Computed values

| Formula | Space group | Case | Theory | Remark | Result | expt. |
|---|---|---|---|---|---|---|
| InGaAsSb | R3m | +1% biaxial strain in the (10-10) plane | DFT-PBEsol | - | volume 28.9 Å³/atom | - |
| CdMg10Tl | C2 | - | DFT-r2SCAN | - | density 3.493 g/cm³; mean distance to the nearest neighbour 3.110 Å; lattice constant a 10.79 Å; lattice constant b 5.464 Å; lattice constant c 9.508 Å; β of the conventional cell 108.2 ° | - |
| O5SnW | Pmn2_1 | +3% uniaxial strain along [100] | PET-OMat-S (machine-learned potential) | doubtful | volume 14.7 Å³/atom | - |
| AsHg2I | R3m | - | PET-MAD-S 1.6 (machine-learned potential) | - | formation energy -0.16 eV/atom | - |
| ZnSiN2 | R3m | - | DFT-PBEsol | doubtful | static dielectric constant 10.8 | - |
| Co4NiSi10 | R-3m | +4.5% shear strain between [1-100] and [0001] | DFT-r2SCAN | - | mean distance to the nearest neighbour 2.284 Å; shortest distance from Ni to its first shell of neighbours 2.305 Å; longest distance from Ni to its first shell of neighbours 2.362 Å | - |
| AgCuNiSn | Pmm2 | +3% uniaxial strain along [001], other dimensions held | PET-OMat-S (machine-learned potential) | - | energy relative to the unstrained cell 5.136 meV/atom; uniaxial stress, positive in tension 3.355 GPa | - |
| B4InSb5 | Cm | - | DFT-PBEsol | - | volume 20.3 Å³/atom | - |
| AgAlNi2 | P3m1 | -2.4% biaxial strain in the (10-10) plane | EAM (force field) | - | volume 13.9 Å³/atom | - |
| SeZn | - | -1% uniaxial strain along [111] | DFT-PBEsol | - | lattice constant a 5.629 Å; density 5.377 g/cm³; mean distance to the nearest neighbour 2.432 Å; shortest distance from Se to its first shell of neighbours 2.432 Å; longest distance from Se to its first shell of neighbours 2.439 Å; mean transverse strain 0.253 % | unstrained SeZn (cubic, F-43m): a = 5.67 Å, density 5.262 g/cm³ (single crystal, 298 K) |
| Fe2O6SrZr | P4/mmm | - | DFT-HSE06 | - | magnetic moment 1.00 μB/atom | - |
| In4TeSeS2 | - | sheet | DFT-r2SCAN | - | lattice constant a 4.040 Å; lattice constant b 6.951 Å; mean distance to the nearest neighbour 2.589 Å; height between the outermost atoms 5.601 Å | - |
| O6SnSr2Zr | Pmm2 | - | DFT-PBEsol | - | formation energy -2.85 eV/atom | - |
| Mg5ZnO6 | P2/m | +1.5% shear strain between [001] and [100] | DFT-PBEsol | - | calculated band gap 3.36 eV | - |
| Mg2HfSiO6 | R3 | - | RPBE | doubtful: it includes the strain energy of another functional's geometry | formation energy -2.64 eV/atom | - |
| CoPt2Si4V | Pm | - | PET-OMat-S (machine-learned potential) | - | shear modulus (Hill average) 64.78 GPa; Young's modulus (Hill average) 171.9 GPa; Poisson's ratio (Hill average) 0.327; longitudinal speed of sound in a polycrystal 5.306 km/s; transverse speed of sound in a polycrystal 2.688 km/s; elastic Debye temperature 370.6 K | - |
| AlGeNTi | P-6m2 | at 1.5 GPa | rev-vdW-DF2 | - | change in volume -3.348 % | - |
| AsIn3PSb | P3m1 | +4.5% shear strain between [1-100] and [0001] | DFT-PBEsol | - | calculated band gap 0.00 eV | - |
| Cd2Cu2N | P4/mmm | at 1.5 GPa | DFT-r2SCAN | - | change in volume -2.297 % | - |
| ordered AlAs0.2Sb0.8 | R3m | +1% biaxial strain in the (0001) plane | DFT-PBEsol | - | strain normal to the (0001) plane -0.560 % | - |
| HfS6TiZr | P3m1 | - | PBE+D3(BJ) | doubtful: the gap is so narrow that the bands may be inverted | electron effective mass 0.74 m_e | - |
| LiPt2Zr | Fm-3m | at 2 GPa | DFT-r2SCAN | - | density of states within about 0.2 eV of the Fermi level 0.437 states/eV per atom; mean Fermi velocity 8.162 10⁵ m/s | - |
| ordered Sc0.5Al0.5N | P-3m1 | +0.75% biaxial strain in the (0001) plane | PET-OMAD-S (machine-learned potential) | - | volume 9.8 Å³/atom | - |
| Cd5SSe2Te2 | Imm2 | - | PET-OMAD-S+D3(BJ) (machine-learned potential) | without LO-TO splitting | highest zone-center phonon 264 cm-1 | - |